Calculated properties

## alpha-diiron trioxide (No. 167)
r²SCAN results
mean linear thermal expansion coefficient at room temperature within the full quasi-harmonic approximation (r2SCAN): 8.3 ppm/°C
r²SCAN fraction of the positive part of CTE(300 K) compensated by modes with γ_i < 0: 0.00 %
experiment: linear thermal expansion coefficient = 12.5 10⁻⁶/K

## cubic Pb2Y2O7 (No. 227)
r²SCAN results
mean linear thermal expansion coefficient at room temperature within the full quasi-harmonic approximation (r2SCAN): 10.1 ppm/°C
r²SCAN fraction of the positive part of CTE(300 K) compensated by modes with γ_i < 0: 0.00 %